Computed values

Calculations on the band of the O-H stretch of hydrogen-bonded OH bonded to Si (one mode per cell) at the reacting site after the step O-HfCl3* + H2O2 → O-HfCl2(OOH)* + HCl (earlier: HfCl4 binds at O-H and loses Cl as HCl) on α-cristobalite SiO$_{2}$(101) surface with 4.9 single silanol groups per nm² (in-plane cell area of 1.6 nm²) with r²SCAN+rVV10 (remark: such values missed their lab check in r2SCAN+rVV10; the product may have lower forms) yield a harmonic frequency of 3552 cm⁻¹ and a harmonic wavenumber with deuterium substituted for hydrogen of 2588 cm⁻¹.